When the (110) face of Ag4HfSc in P4/mmm, No. 123 (9.9 Å slab) is calculated with PBEsol, the surface energy is 1.39 J/m2.
We ran HSEsol on the (110) surface of Ti2Nb3N5 in I4/mmm (8.6 Å film) (remark: doubtful: it includes the strain energy of another functional's geometry) and found that its surface energy is 1.50 J/m2.
When the (10-10) face of PdRh in P-3m1, No. 164 (9.4 Å slab) is calculated with r2SCAN+SOC (remark: doubtful: it includes the strain energy of another functional's geometry), the surface energy is 1.82 J/m2.
When the (110) surface of BiNbO4 in Cmc21 (7.6 Å film) is calculated with MS2 (remark: doubtful: it includes the strain energy of another functional's geometry), the surface energy is 0.48 J/m2.
We ran r2SCAN on the (100) face of GaIn2Te3 in C2/m, No. 12 (19.2 Å slab) and found that its surface energy is 0.23 J/m2.
When the (11-20) face of AsB4PSb2 in R3m, No. 160 (5.2 Å slab) is calculated with HISS (remark: doubtful: it includes the strain energy of another functional's geometry), the surface energy is 1.52 J/m2.
We ran LDA on the (100) face of CrV5 in Cmmm, No. 65 (10.4 Å slab) (remark: doubtful: it includes the strain energy of another functional's geometry) and found that its surface energy is 2.97 J/m2.
We ran PBEsol on the (10-10) surface of Ti3IrCo2 in P-3m1 (3.7 Å film) and found that its surface energy is 2.46 J/m2.
We ran PBEsol on the (11-20) surface of CaAg2S2 in P-3m1 (8.3 Å film) and found that its surface energy is 0.67 J/m2.
When the (110) face of CuGa5Ti4 in P4/m, No. 83 (13.1 Å slab) is calculated with r2SCAN+SOC (remark: doubtful: it includes the strain energy of another functional's geometry), the surface energy is 2.11 J/m2.
When the (100) face of Al2GaV5 in I4/mmm, No. 139 (7.3 Å slab) is calculated with r2SCAN, the surface energy is 2.13 J/m2.
When the (0001) surface of Rh3In4 in R-3m (7.2 Å film) is calculated with PET-OMAD-S (machine-learned potential), the surface energy is 1.07 J/m2.
When the (010) face of N3NbTiZr in C2/c, No. 15 (14.0 Å slab) is calculated with SevenNet-0 (machine-learned potential), the surface energy is 2.06 J/m2.
We ran LDA on the (001) face of FeRbS2 in C2/c, No. 15 (9.5 Å slab) (remark: doubtful: it includes the strain energy of another functional's geometry) and found that its surface energy is 0.75 J/m2.
When the (100) face of Ce2HLiO3 in Immm, No. 71 (5.2 Å slab) is calculated with PBEsol, the surface energy is 1.27 J/m2.
When the (100) face of NbPt2 in Immm, No. 71 (7.0 Å slab) is calculated with LDA (VWN) (remark: doubtful: it includes the strain energy of another functional's geometry), the surface energy is 2.79 J/m2.